DFT results

When NiPd (P4/nmm) (4 + 4 superlattice) is calculated with MACE-MPA-0 (machine-learned potential), the V/N is 13.2 Å^3/atom.
We ran SCAN on Re3Ga (I4/mmm) and found that its density of states N(E) averaged over approximately EF ± 0.4 eV is 0.904 states/eV per atom.
When Zr2CN (P-6m2) (2 + 2 superlattice) is calculated with PBEsol, the V/N is 12.3 Å^3/atom.
When an isolated sheet of CuAl2S4 is calculated with PBE+D3(BJ), the lattice parameter along the a axis is 3.543 Å, the mean nearest-neighbour distance is 2.256 Å and the distance between the outermost atomic planes is 9.141 Å.